Crystal, Symmetry, System, Method, Remark, Result
aqueous cleavage of the Ga-O bond of Ga(OH)2(H2O)-OGa(OH)2(H2O) (a cluster model of Ga2O3) by oxalic acid, -, "3 additional explicit waters, etchant concentration 1 mol/L, via initial coordination of the entering group to the metal", r2SCAN-D4/SMD//B3LYP-D4, "this method missed its lab check; the change with temperature is unreliable; the metal has fewer neighbors than in many solids, so may react far more easily than its film; the metal may hold too few waters; ωB97M-V's barriers on metals are below measured ones; forms with a further bridge, which can be much lower, were left out", "log10 of the Eyring rate per bond in s⁻¹ (80 °C, 1 mol/L of etchant) 4.7"
MgO, Fm-3m, "Ga migration by the interstitial mechanism, path: the lowest for long-range travel, charge +1", r²SCAN, a rival form or path lies close; not checked against measurements, lowest principal value of the saddle's elastic dipole less the ground state's orientation average (positive if it expands the crystal) -7.6 eV; middle principal value of the saddle's elastic dipole less the ground state's orientation average (positive if it expands the crystal) 2.9 eV; highest principal value of the saddle's elastic dipole less the ground state's orientation average (positive if it expands the crystal) 13.7 eV
β-Si3N4(0001) termination carrying 6.0 NH2 + 6.0 NH per nm², -, "surface N atom (bonded to 2 H, and to O of the adsorbate; accepting an H bond from N; 0.6 Å above the adsorbate-free surface's top heavy atom) beside reacted atomic O (turned into H2NO (with NH2 from the slab, on Si)), adsorbed at an areal density of 0.67/nm²", r2SCAN on r2SCAN+rVV10 geometries, "other products may be lower; less sure, as electrons probably drifted into a level that the hole pulls down", "Bader charge of N (with the core hole, counting its charge) -0.78 e"
Si(100)-(2×1):H with one H per dimer atom, -, "etch step (*Si)2(*SiH)SnF + HF(g) → (*Si)2SnF2 + *SiH2 (HF breaking the Sn-Si dimer bond; Sn in place of the reacting Si atom), simulation cell of 1.18 nm²", r2SCAN+rVV10, not checked against measurements, adsorption energy before reaction (negative if bound) -0.64 eV; reaction energy (from the separated reactants to the product) -0.58 eV
gas-phase electron-impact dissociative ionization e + Sc(SH)2 → Sc(SH)⁺ + SH + 2e, -, -, B2GP-PLYP-D3(BJ)//ωB97X-D3(BJ), not checked against measurements, thermochemical threshold energy at 0 K 10.20 eV
Cl-loss channel forming Si(SiH3)Cl⁻ in DEA to gaseous Si(SiH3)Cl2, -, -, PBE0-D3(BJ)//ωB97X-D3(BJ), not checked against measurements, thermochemical threshold energy at 0 K 1.95 eV
polar dissociation of an isolated IrF2(NH2) molecule to IrF2⁻ and NH2⁺ by electron impact, -, -, r2SCAN-D4//ωB97X-D3(BJ), not checked against measurements, thermochemical threshold energy at 0 K 11.22 eV
gas-phase reaction Fe(C4H6)(CO)3 → Fe(C4H6)(CO)2 + CO, -, C4H6: butadiene, PBE0-D3(BJ), -, Fe-C distance to the leaving ligand in the reactant 1.772 Å; total Wiberg-Mayer bond order to the leaving ligand 0.85; relaxed force constant of the bond that breaks 302 N/m; Bader charge on the leaving ligand in the reactant -0.17 e; electronic dissociation energy to unrelaxed fragments 247 kJ/mol
BaPd4B, Pnma, "r2SCAN structure, axes b < a < c", LAK + Boltzmann transport with a constant mean free path, the same calculation in r2SCAN missed its lab check; the mean Hall coefficient's sign depends on the scattering that is assumed; so anisotropic that a polycrystal's value can lie far from the mean, ordinary weak-field Hall coefficient at 295 K (negative if electron-like) (field along a) 15.8 ×10⁻¹⁰ m³/C; ordinary weak-field Hall coefficient at 295 K (negative if electron-like) (field along b) -3.51 ×10⁻¹⁰ m³/C; ordinary weak-field Hall coefficient at 295 K (negative if electron-like) (field along c) -8.49 ×10⁻¹⁰ m³/C; ordinary weak-field Hall coefficient at 295 K (negative if electron-like) (averaged over directions) 1.26 ×10⁻¹⁰ m³/C
dissociation of adsorbed MoOCl3 into MoCl3* and O* on Si-terminated t-MoSi2(112) (tetragonal), -, -, harmonic transition-state theory on rev-vdW-DF2, this method missed its lab check on barriers; the saddle has no imaginary mode on a rigid slab; it probably has a faster way to split, "log10 of the forward rate constant in s⁻¹ (200 °C) 7.4; log10 of the forward rate constant in s⁻¹ (300 °C) 8.4; log10 of the forward rate constant in s⁻¹ (400 °C) 9.0; log10 of the backward rate constant in s⁻¹ (300 °C, per site at unit coverages) -1.4; log10 of the reaction probability per collision from the gas (300 °C) 0.0"
the reaction Ta((CH3)3CN)(N(CH3)2)* → Ta((CH3)3CN)* + N(CH3)2* on N-terminated ε-TaN(10-11), -, -, harmonic transition-state theory on r2SCAN+rVV10//rev-vdW-DF2, "the same calculation in rev-vdW-DF2 missed its lab check on barriers; only an estimate, as no saddle converged", "log10 of the forward rate constant in s⁻¹ (200 °C) 6.4; log10 of the forward rate constant in s⁻¹ (300 °C) 7.6; log10 of the forward rate constant in s⁻¹ (400 °C) 8.4; log10 of the backward rate constant in s⁻¹ (300 °C, per site at unit coverages) 10.9"
siloxane-bridged α-quartz SiO2(0001) with 0.7 HBr/nm² adsorbed on the bare surface, -, "reaction HBr(g) → HBr(surface, split or whole), surface area of 1.44 nm² per cell", rev-vdW-DF2//r2SCAN+rVV10, "not checked against measurements; a rebuilt layer, which a real surface needn't reach", mean reaction energy (from zero up to this coverage) -0.77 eV
H-covered diamond(111), -, "reaction H* + H* → H2(g) (recombinative desorption) at two neighbouring top atoms (C-H and C-H), in-plane supercell area of 0.88 nm²", RPBE//r2SCAN+rVV10, r2SCAN+rVV10 missed its lab check on barriers; a spin crossing wasn't calculated; a structure isn't fully relaxed, reverse barrier (from the adsorbed products) 0.15 eV
Sr3Sn2O7, Cmc21, -, r2SCAN+rVV10 with PBEsol's Born charges and ε∞, not checked against measurements, static dielectric constant (at 0 K) 15.8
surface-hydroxylated (0001) α-Al2O3 (areal density of bridging OH = 15.3 nm⁻²), -, "Al atom (bonded to H and 2 C, and to O of the surface) of intact adsorbed AlHMe2, adsorbed at an areal density of 0.73/nm²", PBEsol ΔSCF on r2SCAN+rVV10 geometries, "its lab check passed, but had no case like this; its calibration, in a metal, may not carry over", "core-level Al 2p3/2 binding energy (from the vacuum level of the adsorbate-free surface, calibrated to one measured line) 77.01 eV"
a single W adatom on Cu(111) with a quarter monolayer of S, -, -, GGA-PBEsol, not checked against measurements; the added element's arrangement is assumed, hopping diffusion barrier in the easiest direction 1.808 eV
SiC (silicon carbide), "F-43m, No. 216", "substitutional N solute on the C site at a coherent (111) twin boundary, ortho-twin, in the +1 charge state", r²SCAN, -, Bader charge of N (on the site nearest the fault plane) -2.38 e; distance from N to its nearest atom (on the site nearest the fault plane) 1.911 Å; Bader charge of N (far from the fault) -2.38 e; distance from N to its nearest atom (far from the fault) 1.911 Å
gaseous Ir(Me-amd)2, -, "name: bis(N,N'-dimethylacetamidinato)iridium", binary-encounter-Bethe (BEB) theory on Hartree-Fock orbitals with an ωB97M-V threshold, not checked against measurements; Hartree-Fock's electronic state may differ from DFT's, total electron-impact ionization cross section at 50 eV 34.0 Å²; total electron-impact ionization cross section at 70 eV 36.0 Å²; total electron-impact ionization cross section at 100 eV 35.2 Å²; total electron-impact ionization cross section at 200 eV 28.1 Å²; total electron-impact ionization cross section at 500 eV 16.6 Å²; total electron-impact ionization cross section at 1000 eV 10.1 Å²
reduced-density amorphous InGaZnO4 (ρ = 4.75 g cm⁻³), -, "O atom (bonded to 1 In, 1 Ga and 2 Zn at 1.93 to 2.15 Å), defect-free, melt-quenched sample 4", r2SCAN with semicore states, such values missed their lab check; a learned potential made the glass, quadrupole coupling C_Q of ¹⁷O 1.92 MHz
"CoO* + * → Co* + O* on Co(0001), with * a surface site", -, -, r2SCAN+rVV10//rev-vdW-DF2, this method puts whole depositions too far uphill, reaction energy (each species adsorbed separately) -0.01 eV
the reaction AlH(CH2CHCH2)* → AlH* + CH2CHCH2* on Al/Ir-terminated IrAl(110), -, -, RPBE//rev-vdW-DF2, this method puts whole depositions too far uphill, reaction energy (each species adsorbed separately) -0.27 eV
"breaking of the Hf-O bond in a cluster model of HfO2, Hf(OH)3-OHf(OH)3, on reaction with H2SO4 in the aqueous phase", -, "microsolvated by 3 additional H2O, c(preassociated etchant) = 1 mol/L, entering ligand first adds to the metal center", ωB97M-V/SMD//B3LYP-D4, "this method missed its lab check; the metal has fewer neighbors than in many solids, so may react far more easily than its film; the metal may hold too few waters; ωB97M-V's barriers on metals are below measured ones; forms with a further bridge, which can be much lower, were left out", "Gibbs energy barrier at 25 °C (largest rise from the reactants or any minimum reached first) 58.5 kJ/mol; log10 of the Eyring rate per bond in s⁻¹ (25 °C, 1 mol/L of preassociated etchant) 2.5"
Co(CH2CHCH2)(CO) adspecies on the Si termination of CoSi2(111), -, -, rev-vdW-DF2, -, net Bader charge on the adsorbate -1.01 e; work function change on adsorption (one adsorbate per 1.12 nm²) -0.26 eV; highest harmonic wavenumber of the adsorbate 3134 cm-1
"a-HfO2 surface, F surface density 6.7 nm⁻²", -, "reaction Hf* + 4 F* + 4 HCl(g) → Hf vacancy + HfCl4(g) + 4 HF(g) at a top Hf atom (originally bonded to 5 F and 1 O), surface area of 1.19 nm² per cell", RPBE//r2SCAN+rVV10, "r2SCAN+rVV10 missed its lab check on which materials etch; one patch of a glass that a learned potential made; the surface is metastable, as it has a lower form", overall reaction energy per atom removed 2.42 eV
monolayer ZrSe2 on a polar monolayer of α-In2Se3-type Ga2Se3, -, "1×1 on 1×1 cells, the polar layer strained to fit, the polar layer's dipole away from ZrSe2, which lies on its sixfold side", rev-vdW-DF2 with spin-orbit coupling, not checked against measurements, valence band edge of ZrSe2 relative to the vacuum below the polar layer -4.492 eV; conduction band offset (ZrSe2's edge minus the polar layer's) -0.343 eV; conduction band edge of ZrSe2 relative to the vacuum below the polar layer -4.276 eV
gas-phase reaction PH2(tBu) → PH(tBu) + H, -, -, a collision-limit estimate on r2SCAN-D4//PBE0-D3(BJ), not checked against measurements, log10 of an upper bound on the high-pressure rate constant in s⁻¹ (200 °C) -19.4; log10 of an upper bound on the high-pressure rate constant in s⁻¹ (300 °C) -13.0; log10 of an upper bound on the high-pressure rate constant in s⁻¹ (400 °C) -8.6
Si3H8 adsorbed on Ru/Si-terminated CsCl-type RuSi(110) precovered with 1.2 dmbd per nm², -, "1.7 nm² cell, dmbd: 2,3-dimethylbutadiene", RPBE//rev-vdW-DF2, the same calculation in rev-vdW-DF2 missed its lab check on clean surfaces; an adsorbate has partly split; it may split as it lands, adsorption energy (negative if bound) -2.04 eV
H atom loss from gaseous GeH2(OH)2 to form GeH(OH)2, -, -, PBE0-D3(BJ)//ωB97X-D3(BJ), not checked against measurements, bond dissociation energy at 0 K 3.35 eV
gas-phase reaction Ga(tBu)Cl2 → GaCl2 + tBu, -, -, a collision-limit estimate on CCSD(T)//PBE0-D3(BJ), not checked against measurements, log10 of an upper bound on the high-pressure rate constant in s⁻¹ (200 °C) -11.8; log10 of an upper bound on the high-pressure rate constant in s⁻¹ (300 °C) -6.3; log10 of an upper bound on the high-pressure rate constant in s⁻¹ (400 °C) -2.5
gas-phase reaction SnMe4 + H2S → SnMe3(SH) + CH4, -, -, transition-state theory on ωB97M-V//PBE0-D3(BJ), not checked against measurements; the barrier from the reactants' complex may be much higher, log10 of the rate per molecule in s⁻¹ under 100 Pa of the co-reactant (200 °C) -13.7; log10 of the rate per molecule in s⁻¹ under 100 Pa of the co-reactant (300 °C) -10.6; log10 of the rate per molecule in s⁻¹ under 100 Pa of the co-reactant (400 °C) -8.5
CCHCCHCHCC* on Ru(0001), -, -, RPBE//rev-vdW-DF2, the same calculation in rev-vdW-DF2 missed its lab check, formation energy (against CH4(g) and H2(g)) 9.55 eV
pristine TiN(100), -, "Hf atom (bonded to 4 N, and to N of the surface) of intact adsorbed Hf(NMe2)4, adsorbed at an areal density of 0.86/nm²", r2SCAN ΔSCF on r2SCAN+rVV10 geometries, not checked against measurements; less sure for a transition metal in a compound, "core-level Hf 4f7/2 binding-energy shift (relative to Hf bonded to 4 N in gaseous Hf(NMe2)4, after adding the adsorbate-free surface's work function) -1.53 eV; initial-state part of the Hf 4f7/2 shift (relative to Hf bonded to 4 N in gaseous Hf(NMe2)4, after adding the adsorbate-free surface's work function) 1.05 eV; final-state (screening) part of the Hf 4f7/2 shift (relative to Hf bonded to 4 N in gaseous Hf(NMe2)4, after adding the adsorbate-free surface's work function) -2.58 eV"